Compound  System  Method  Bader charge of Al (mean over 2 atoms 3.7 Å from the defect's centre) [e]  Bader charge of N (one atom 4.9 Å from the defect's centre) [e]  Bader charge of N (mean over 2 atoms 5.3 Å from the defect's centre) [e]
aluminum nitride AlN  Ge substitutional on Al adjacent to a C substitutional on N (Ge_Al–C_N), charge state -2  r2SCAN  2.41  -2.41  -2.41